{"formula": "reaction Ru(chd)(CO)3* → Ru(CO)3* + chd* on Al-terminated RuAl(100) precovered with 22.3 Ru per nm²", "case": "1.61 nm² cell, chd: 1,3-cyclohexadiene", "xc": "r²SCAN+rVV10//rev-vdW-DF2", "remark": "the same calculation in rev-vdW-DF2 missed its lab check on clean surfaces' barriers; the surface itself rearranges; may include the slab's own magnetism; the layer rearranges into a higher form than its reference, and a lower one may exist; an adsorbate's ring lies on the surface, and has nearly left its metal; it may split as it lands; the barrier may be too high, as the path starts above the reactants' lowest state; the program warned about an electronic state; the search may have missed a lower arrangement of the layer", "reaction barrier measured from the adsorbed reactant [eV]": 0.35}
{"formula": "reaction IrCp(CO)2* → Ir(cyclo[CCHCHCHCH])(CO)2* + H* on Ir(111) precovered with 3.7 NH per nm²", "case": "1.61 nm² cell", "xc": "r²SCAN+rVV10//rev-vdW-DF2", "remark": "the same calculation in rev-vdW-DF2 missed its lab check on clean surfaces' barriers; an adsorbate's ring lies on the surface, and has nearly left its metal; the layer has a lower arrangement that the search missed; the layer rearranges into a higher form than its reference, and a lower one may exist; the search may have missed a lower arrangement of the layer", "reaction barrier measured from the adsorbed reactant [eV]": 0.79}
{"formula": "F atom transfer from adsorbed Al(CH3)F2 to the Al-terminated Ni2Al3(10-11) surface, leaving Al(CH3)F*", "xc": "r²SCAN+rVV10//rev-vdW-DF2", "remark": "the same calculation in rev-vdW-DF2 missed its lab check", "reaction barrier measured from the adsorbed reactant [eV]": 0.61, "transition-state level on the energy profile, with the gas-phase reactant as zero [eV]": -1.97}
{"formula": "decomposition of Ni(CH2CHCH2)2* to Ni(CH2CHCH2)* + CH2CHCH2* on CH2CHCH2-covered Al/Ni-terminated NiAl(110) at 2.1 CH2CHCH2/nm²", "case": "0.94 nm² cell", "xc": "r²SCAN+rVV10//rev-vdW-DF2", "remark": "the same calculation in rev-vdW-DF2 missed its lab check on clean surfaces' barriers", "reaction barrier measured from the adsorbed reactant [eV]": 0.31, "transition-state level on the energy profile, with the gas-phase reactant as zero [eV]": -0.58, "change in transition-state energy from the clean surface, with both energies relative to the gas [eV]": 0.30}
{"formula": "reaction HI* → H* + I* on Mo(110) precovered with 1.1 PhMe per nm²", "case": "1.75 nm² cell", "xc": "rev-vdW-DF2", "remark": "this method missed its lab check on clean surfaces' barriers", "reaction barrier measured from the adsorbed reactant [eV]": 0.04, "reverse activation energy relative to the separately adsorbed products [eV]": 2.60}
{"formula": "the reaction RhH(PF3)4* → RhH(PF3)3* + PF3* on Rh(111) precovered with 1.9 PF3 per nm²", "case": "1.57 nm² cell", "xc": "RPBE//rev-vdW-DF2", "remark": "the reactant is unbound in this method, so this means little; the top lies below the separated reactants or products", "reaction barrier measured from the adsorbed reactant [eV]": -0.01}
{"formula": "the reaction Zr(CH3CH(CH2)CH3)F3* → ZrF3* + CH3CH(CH2)CH3* on Al-terminated D023-ZrAl3(110)", "xc": "RPBE//rev-vdW-DF2", "reaction barrier measured from the adsorbed reactant [eV]": 1.03}
{"formula": "CHOH(ads) → COH(ads) + H(ads) on clean Si-terminated ZrSi2(021), axes c < a < b", "xc": "rev-vdW-DF2", "remark": "this method missed its lab check", "reaction barrier measured from the adsorbed reactant [eV]": 0.94}
{"formula": "SiF3I* → SiF2I* + F* on the Ni/Si-terminated NiSi(010) surface (lattice parameters b < a < c)", "xc": "rev-vdW-DF2", "remark": "this method missed its lab check; the path may rise further; only an estimate, as no saddle converged", "reaction barrier measured from the adsorbed reactant [eV]": 0.28, "transition-state level on the energy profile, with the gas-phase reactant as zero [eV]": -0.12}
{"formula": "reaction Ru(CH2CHCHCH2)(PhEt)* → Ru(PhEt)* + CH2CHCHCH2* on Ru(10-15) precovered with 5.9 O per nm²", "case": "1.69 nm² cell, PhEt: ethylbenzene", "xc": "r²SCAN+rVV10//rev-vdW-DF2", "remark": "the same calculation in rev-vdW-DF2 missed its lab check on clean surfaces' barriers; the layer rearranges into a higher form than its reference, and a lower one may exist; the search may have missed a lower arrangement of the layer; the top lies below the separated reactants or products", "reaction barrier measured from the adsorbed reactant [eV]": -0.04, "transition-state level on the energy profile, with the gas-phase reactant as zero [eV]": -3.35}
{"formula": "surface step AlH2(dmap)* → AlH2* + dmap* on the Ni(111) surface", "case": "dmap: 1-dimethylamino-2-propoxide", "xc": "r²SCAN+rVV10//rev-vdW-DF2", "remark": "the same calculation in rev-vdW-DF2 missed its lab check; only an estimate, as no saddle converged; a reactant or product has no intact minimum; further bonds break past the saddle", "reaction barrier measured from the adsorbed reactant [eV]": 1.71, "transition-state level on the energy profile, with the gas-phase reactant as zero [eV]": -1.03}
{"formula": "the reaction MoCl5* → MoCl4* + Cl* on Si-terminated tetragonal MoSi2(112) precovered with 6.5 CH3 per nm²", "case": "1.24 nm² cell", "xc": "rev-vdW-DF2", "remark": "this method missed its lab check on clean surfaces' barriers; the surface itself rearranges; includes a transfer of charge that depends on the cell, and is probably overstated; it may split as it lands; the layer has a lower arrangement that the search missed; may include a further rebuilding of the surface", "reaction barrier measured from the adsorbed reactant [eV]": 0.59}
{"formula": "reaction Co(tmeda)Cl2* → Co(CH3N(CH3)CH2CHN(CH3)CH3)Cl2* + H* on Si-terminated CoSi2(111) precovered with 8.1 H per nm²", "case": "1.49 nm² cell, tmeda: tetramethylethylenediamine", "xc": "r²SCAN+rVV10//rev-vdW-DF2", "remark": "the same calculation in rev-vdW-DF2 missed its lab check on clean surfaces' barriers; an adsorbed state may be short-lived; it may split as it lands; the layer has a lower arrangement that the search missed; the barrier may be too low, as DFT didn't follow the whole path", "reaction barrier measured from the adsorbed reactant [eV]": 2.07}
{"formula": "elementary step Pt(CH3)(CO)2* + * → Pt(CO)2* + CH3* on Pt(111)", "xc": "rev-vdW-DF2", "remark": "this method missed its lab check; a ligand is bound by another atom than usual; the barrier may be too low, as DFT didn't follow the whole path; an earlier saddle may be higher", "reaction barrier measured from the adsorbed reactant [eV]": 0.49}
{"formula": "the reaction Al(CH3CH(CH2)CH3)2(iPr-amd)* → Al(CH3CH(CH2)CH3)(iPr-amd)* + CH3CH(CH2)CH3* on Al/Cu-terminated θ-CuAl2(101)", "case": "iPr-amd: N,N'-diisopropylacetamidinate", "xc": "rev-vdW-DF2", "remark": "this method missed its lab check", "reaction barrier measured from the adsorbed reactant [eV]": 0.49, "transition-state level on the energy profile, with the gas-phase reactant as zero [eV]": -0.67}
{"formula": "SiHCl3* → SiCl3* + H* on the Si-terminated Mo3Si(110) surface with 3.0 CO/nm² preadsorbed", "case": "1.35 nm² cell", "xc": "RPBE//rev-vdW-DF2", "remark": "the reactant is unbound in this method, so this means little", "reaction barrier measured from the adsorbed reactant [eV]": 0.28}